| compound | symmetry | functional | remark | formation energy [eV atom⁻¹] |
|---|---|---|---|---|
| ordered MnS0.5Te0.25Se0.25 | P-6m2 | AM05 | not the ground state; doubtful: it includes the strain energy of another functional's geometry | -0.21 |
| As4 Li7 Nb1 | C2/c | r2SCAN | - | -0.85 |